Within WC, tetragonal ordered Ge2.5Si0.5N4 in I-4, #82 (remark: doubtful) is found to have a hole effective mass (harmonic mean over directions) of 1.420 mₑ. rhombohedral MgZn5O6 in R3, #146 was studied in MACE-MPA-0+D3(BJ) (machine-learned potential), where its compression modulus equals 138 GPa. LuGaAl2O6 in R3 (-1.2% biaxial strain in the (10-10) plane) was studied in PBE, where its V/N equals 10.1 Å3/atom. Within r2SCAN, L12 PtAu3 in Pm-3m, #221 is found to have a V/N of 17.0 Å3/atom. MgZnO2 in P-4m2 (-0.8% biaxial strain in the (110) plane) was studied in r2SCAN, where its hole effective mass (harmonic mean over directions) equals 0.903 mₑ, its strain energy Es equals 0.539 meV/atom and its mean in-plane stress σ∥ (positive = tensile) equals -0.875 GPa. Within vdW-DF, tetragonal bismuth ferrite (+0.8% (001) biaxial strain) is found to have a maximum site-projected spin moment of 3.716 μB. In the lab, unstrained BiFeO3 (R3c) shows an ordered moment of 3.8 μB (for Fe, approximate). Within SevenNet-l3i5 (machine-learned potential), monoclinic CoPt2NiSi4 in Pm, #6 is found to have a polycrystalline shear modulus in the Voigt-Reuss-Hill approximation of 48.99 GPa, a Young's modulus E in the Hill approximation of 134.3 GPa, a Poisson's ratio νH in the Hill approximation of 0.370, a longitudinal sound velocity vl (polycrystalline) of 5.014 km/s, a transverse acoustic velocity vT in polycrystalline form of 2.275 km/s and a Debye temperature from elastic constants of 319.9 K. monoclinic HfSn3O8 in C2/m, #12 ((001) plane strained biaxially by +2.4%, remaining dimensions unchanged) was studied in PBEsol, where its me* equals 0.24 mₑ.